Calculated properties

| Crystal | Space group | Case | Functional | Average volume per atom [Å³/atom] |
|---|---|---|---|---|
| Cs5AuO2Te | #123 | -0.75% uniaxial strain along [001] | SevenNet-l3i5 (machine-learned potential) | 40.4 |
| LaYNi4Ga2 | #187 | - | DFT (PBEsol) | 16.7 |